Calculated properties

compound, symmetry, system, theory, remark, result
"Si0.5Ge0.5(100)-(2×1), with one H on each dimer atom", -, "N atom (in C6H18N3Sn; bonded to 2 C and Sn; one of 3 alike) of reacted Sn(NMe2)4 (split into C6H18N3Sn (on Ge) and C2H6N (on Si)), coverage 0.82 per nm²", r2SCAN+rVV10, one random arrangement of the alloy; other products may be lower, bond length N-C 1.46 Å; bond length N-Sn 2.07 Å; height above the adsorbate-free surface's top heavy atom 3.9 Å
Lu₂Pd₂In, P4/mbm, r2SCAN lattice parameters and atomic positions, PBEsol + Boltzmann transport with a constant mean free path, not checked against measurements, "transverse orbital magnetoresistance Δρ/ρ (averaged over three axes, with field times mean free path at 100 T nm) 3.6 %; transverse orbital magnetoresistance Δρ/ρ (averaged over three axes, with field times mean free path at 1000 T nm) 72 %; longitudinal orbital magnetoresistance Δρ/ρ (averaged over three axes, with field times mean free path at 100 T nm) 0.91 %; longitudinal orbital magnetoresistance Δρ/ρ (averaged over three axes, with field times mean free path at 1000 T nm) 9.7 %"
initially bare GaAs(110) surface at HF coverage of 6.7 nm⁻², -, "reaction HF(g) → HF(surface, split or whole), A = 1.35 nm² per surface cell", (RPA+rSE)@PBEsol//r2SCAN+rVV10, r2SCAN+rVV10 missed its lab check on metals, mean reaction energy (from zero up to this coverage) -0.98 eV
the gas-phase dissociative electron attachment e⁻ + Rh(acac)(CO) → Rh(CO) + acac⁻, -, acac: acetylacetonato, PBE0-D3(BJ)//ωB97X-D3(BJ), not checked against measurements, thermochemical threshold energy at 0 K 0.73 eV
hydrogenated amorphous silicon nitride (SiN:H) with 20% H (modelled as Si44N62H26), -, "reaction Si-H + H2S → Si-SH + H2 of one molecule with one Si-H bond, at one 1.48 Å bond picked for a low product, with the attacked Si bonded to 1 H and 3 N, and the leaving H to 1 Si", rev-vdW-DF2 on r2SCAN+rVV10 geometries, not checked against measurements; the glass is a bond-switching model, energy of the molecule beside the bond before it reacts (relative to the free gas and the empty glass) -0.70 eV
"SiH₂/c-TaN(100), clean surface, distorted", -, "not dissociated, surface concentration 0.65E14 cm-2", r2SCAN+rVV10, "this method missed its lab check; the thin slab distorts; the surface is metastable, as it has a lower form; a bond of the surface opens", adsorption energy (negative if bound) -4.76 eV
clean (111) surface of iridium, -, "C atom (bonded to H and 2 C, and to Ir of the surface; one of 6 alike) of intact adsorbed benzene, surface concentration Γ = 0.98 nm⁻²", r2SCAN on r2SCAN+rVV10 geometries, -, "Bader charge of C (ground state) -0.09 e; Bader charge of C (with the core hole, counting its charge) -1.17 e; adsorbate's gain of Bader electrons with the core hole (which overstates the charge transfer) 0.86; range of the initial-state C 1s shifts over the like atoms (highest less lowest) 0.29 eV"
neutral Na atom interacting with a neutral Pb atom in vacuum, -, "lowest electronic state found, relative to the separated-atom limit", scalar-relativistic MP2, not checked against measurements, interaction energy (0.8 Å apart) 289.3 eV
a-In-Ga-Zn-O (In:Ga:Zn = 1:3:2) containing an H_i defect, -, mean over O[2Ga+1Zn] environments, DFT-r2SCAN, a learned potential made the glass; not checked against measurements, energy relative to the average O site (charge +1) 0.05 eV
the aqueous equilibrium [Zn(H2O)6]²⁺ + C4H5NO4²⁻ ⇌ [Zn(C4H5NO4)(H2O)3] + 3 H2O, -, "ligand, in any protonation state: L-aspartate", ωB97M-V/C-PCM//B3LYP-D4 with no outer waters, the same calculation in ωB97M-V/SMD missed its lab check, log10 of the binding constant at 25 °C 25.6
the reaction Ta(N(CH3)2)3* → Ta(N(CH3)2)2* + N(CH3)2* on Al-terminated Al3Ta(110), -, -, r2SCAN+rVV10//rev-vdW-DF2, this method puts whole depositions too far uphill, reaction energy (each species adsorbed separately) -0.06 eV
single H atom inserted into amorphous W₂N, -, "in one cell, at the highest saddle of the easiest endless path, with nearby atoms W 1.88, W 1.91, W 2.01, W 2.36 Å away, without zero-point energy", DFT-r2SCAN, not checked against measurements; for H in metallic glasses such barriers are mostly above the measured ones; a learned potential made the glass, "activation energy of permeation (per atom, from H2 gas) 0.63 eV"
aqueous-phase conversion of CH₃COOH and Si(CH₃)₃(OSi(OH)₃) to Si(CH₃)₃(OC(O)(CH₃)) and Si(OH)₄, -, "non-ionized species at 1 mol·L⁻¹ in pure water, solvent not modeled explicitly", ωB97M-V/C-PCM//B3LYP-D4, checked against only a few measurements, Gibbs energy of reaction at 25 °C 18.7 kJ/mol
pristine TiC(100), -, "reaction HfCl4 → HfCl3* + Cl* at a full inhibitor layer of butanethiol (bound by BuSH → C4H9S* + H*; 2.5 per nm²), less one molecule per cell,, slab cell with a surface area of 1.21 nm²", r2SCAN+rVV10, -, Bader charge of the reacting Ti atom at the transition state 1.78 e; Bader charge of the reacting C atom at the transition state -1.67 e; Bader charge of the reacting Hf atom at the transition state 2.22 e; Bader charge of the reacting Cl atom at the transition state -0.73 e
a-TiO₂, -, "one Ar atom, bottleneck geometry for a single cell: centre to nearest atom of the empty glass 1.37 Å, shortest guest–glass separation Ar···O 2.49 Å", transition-state theory on r2SCAN+rVV10, "not checked against measurements; a learned potential made the glass; bonds of the glass change; what the saddle joins is unconfirmed; the barrier is only a lower bound for its path; a lower path may be missing; the top is approximate, as no saddle converged; uncertain by an order of magnitude or more; a real film may be far more permeable", "log10 of the permeability in mol/(m s Pa) (that cell's, dilute gas, 25 °C) -82.2; log10 of the permeability in mol/(m s Pa) (that cell's, dilute gas, 200 °C) -57.0; log10 of the permeability in mol/(m s Pa) (that cell's, dilute gas, 400 °C) -44.3"
hydrolytic cleavage of the Si-C bond in aqueous Si(OSiH₃)₂(OH)-CH₃ (a cluster representing a low-k OSG dielectric), -, "pure water, 3 explicit water molecules added, direct adduct-free alternative to the lowest pathway identified", PBE0-D3(BJ)/SMD//B3LYP-D4, this method missed its lab check, Gibbs energy barrier at 25 °C (largest rise from the reactants or any minimum reached first) 202.5 kJ/mol
GaN, -, "hydrogen-on-nitrogen substitution, uncharged, H shifted off its lattice site, akin to an interstitial next to a vacancy, mean over directions", r2SCAN + T-matrix and Boltzmann transport, "this method missed its lab check; rough, as it's largely extrapolated to long waves", lattice thermal conductivity at 300 K (1e21 defects/cm³) 23.9 W/(m K)
HF on Mo(110) with 8.0 preadsorbed O atoms per nm², -, lateral cell area: 1.12 nm², rev-vdW-DF2, this method missed its lab check on clean surfaces, adsorption energy (negative if bound) -0.41 eV; change in adsorption energy from the clean surface (positive if weaker) -0.09 eV
quartz-type GeO₂, -, "germanium monovacancy, charge-state-specific ground-state geometry", DFT-HSE06, depends on the cell's size; not checked against measurements, "relaxation volume (charge -2, Fermi level at the valence band top) -35.8 Å³; relaxation volume (charge -2, Fermi level at the conduction band bottom) -53.8 Å³; slope of the formation energy with tensile biaxial strain in the (001) plane (charge -2, Fermi level at the valence band top) 171 meV/%; slope of the formation energy with tensile strain under uniaxial stress along [100] (charge -2, Fermi level at the valence band top, minimum over orientations) -72 meV/%; slope of the formation energy with tensile strain under uniaxial stress along [100] (charge -2, Fermi level at the valence band top, maximum over orientations) 176 meV/%"
α-Al₂O₃, -, "tungsten-on-aluminum substitution, charge-state-specific ground-state geometry", DD-r2SCAN, not checked against measurements, transition level above valence band (+1/0) 5.23 eV; pressure coefficient of the transition level's height above the valence band (+1/0) 6 meV/GPa; pressure coefficient of the transition level's depth below the conduction band (+1/0) 44 meV/GPa
β-Si₃N₄(0001) with 6.0 NH₂/nm² and 6.0 NH/nm², -, "band of the bend of NH bonded to two Si (the highest in wavenumber of 4 such; one mode per cell) at the reacting site before the step N-HfCl3* + NH3 → N-HfCl2(NH2)* + HCl (earlier: HfCl4 binds at N-H and loses Cl as HCl), A_cell = 1.5 nm²", DFT-PBEsol, "not checked against measurements; rough, from few k-points", "infrared intensity (per cell, summed over both in-plane directions) 140 km/mol"
SiCl₄ adsorption on Si(100)-2×1 with a single Cl on each atom of every dimer, -, "not dissociated, surface concentration 0.85E14 cm-2", r2SCAN+rVV10, not checked against measurements, adsorption energy (negative if bound) -0.28 eV
"N,N'-dimethylacetamidine adsorbed on α-cristobalite SiO2(101) with 4.9 single silanols per nm²", -, "not dissociated, surface concentration 0.61E14 cm-2", ωB97M-V//r2SCAN+rVV10, "the same calculation in r2SCAN+rVV10 missed its lab check; at best metastable, as a reacted form is lower in r2SCAN+rVV10", adsorption energy (negative if bound) -1.16 eV
single tantalum atom adsorbed on the Si/Ta-terminated (101) face of Ta₂Si in the CuAl₂ structure, -, "bulk-truncated surface, most stable termination", r2SCAN + transition-state theory with r2SCAN vibrations, this method missed its lab check on pure metals' adatoms; its lowest form is Ta on Si's site plus Si adatom; a lower path may exist; this ideal face wouldn't be stable in equilibrium, "log10 of the defect's own diffusion coefficient in cm²/s at 300 °C (across [-1-11]) -25.4; log10 of the surface mass-transport diffusivity δD in cm³/s at 100 °C (across [-1-11], stoichiometric crystal) -52.1; log10 of the surface mass-transport diffusivity δD in cm³/s at 300 °C (across [-1-11], stoichiometric crystal) -37.7; log10 of the surface mass-transport diffusivity δD in cm³/s at 400 °C (across [-1-11], stoichiometric crystal) -33.7"
low-density a-InGaZnO₄ (ρ = 4.75 g/cm³), -, "Ga atom (bonded to 4 O at 1.81 to 1.92 Å), pristine, quenched model 7", r2SCAN with semicore states, such values missed their lab check; a learned potential made the glass, quadrupole coupling C_Q of ⁷¹Ga -21.6 MHz
"N adsorbed on clean Ge(100)-p(2×2) with tilted dimers, 9.4 atoms/nm²", -, A = 1.28 nm² per surface cell, r2SCAN+rVV10, "a rebuilt layer, which a real surface needn't reach", "mean Bader charge (added N bonded to 3 Ge, with at least one of those over 0.6 Å above it) -1.56 e; mean N-Ge bond length (added N bonded to 3 Ge, with at least one of those over 0.6 Å above it) 1.883 Å"
a-Zr₂Al₂O₇, -, "reaction Al-O + HF → Al-F + H-O of one molecule with one Al-O bond, at one 1.75 Å bond picked for a low transition state, with the attacked Al bonded to 4 O, and the leaving O to 2 Al and 1 Zr at angles of 108° and 112° to the bond, in the product", r2SCAN+rVV10, a learned potential made the glass; other bonds change too; the molecule falls apart with no barrier; the attacked bond doesn't fully break, distance from the attacked Al to the leaving O 1.83 Å; distance from the attacked Al to the molecule's F 2.32 Å; distance from the molecule's F to the transferred H 1.89 Å; distance from the leaving O to the transferred H 0.97 Å
the aqueous equilibrium [B(OH)4]⁻ + C2H4O2 ⇌ [B(C2H3O2)(OH)3]⁻ + H2O, -, "ligand, in any protonation state: acetate", ωB97M-V/SMD//B3LYP-D4 with 12 explicit outer waters plus a DLPNO-CCSD(T) correction found without them, "not checked against measurements, and ωB97M-V/SMD's mean absolute error on binding constants is 1.8 log units", log10 of the equilibrium constant at 25 °C 2.3
surface reaction RhCl(CO)₂* + O* ⟶ RhCl(CO)* + CO₂* on the Rh(211) slab, -, -, harmonic transition-state theory on rev-vdW-DF2, "this method missed its lab check on barriers; the saddle is only one stage's, and another may be higher; DFT didn't follow the whole path", "log10 of the forward rate constant in s⁻¹ (200 °C, per site at unit coverages) 0.2; log10 of the forward rate constant in s⁻¹ (300 °C, per site at unit coverages) 2.4; log10 of the forward rate constant in s⁻¹ (400 °C, per site at unit coverages) 4.0; log10 of the backward rate constant in s⁻¹ (300 °C, per site at unit coverages) 5.2"
Ga dangling bond (backed by three N) with Si in place of the Ga near the interface of SiO2 on the polar faces of GaN, -, "0.7 Å from the SiO₂/Ga-face GaN(0001) interface (interface 1), on the GaN side", DFT-HSE06, one site in one model; a hybrid's energy for a metal is a doubtful reference; not checked against measurements, passivation reaction energy (negative if exothermic) exchanging atoms with Si and α-Ga (Fermi level at mid-gap of GaN) -0.50 eV
MIM structure with a monoclinic ZrO₂(010) dielectric and TiN(001) electrodes, -, Zr atom (bonded to 6 O at 1.99 to 2.35 Å and 1 N at 2.62 Å; 2.7 Å into the monoclinic ZrO2(010) from the electrode's outer plane) in a stack, DFT-r2SCAN, "one small model of the interface; the stack has a lower, rebuilt form; the stack's own moments are left out", Bader charge of Zr (ground state) 2.63 e; gain of electrons on the atom with a core hole (in the bands within about 1 eV of the Fermi level) 0.70
rutile TiO₂ with 1 Ti replaced by Mg and 2 by Sb in a supercell of 8 formula units, -, "lowest-energy config. found, zero-stress cell, s.g. Imm2, ideal-rutile axes a ≤ b, monodomain, const. strain, 0 K", r2SCAN+rVV10 with PBEsol's Born charges and ε∞, "this method missed its lab check; the cell is polar, so this may be a frozen ferroelectric's response; undoped rutile TiO2 comes out much too soft", permittivity between fields of ±1 MV/cm (along b) 89.6; polarization induced by 1 MV/cm (along b) 7.85 μC/cm²; energy density stored at 1 MV/cm (along b) 3.46 J/cm³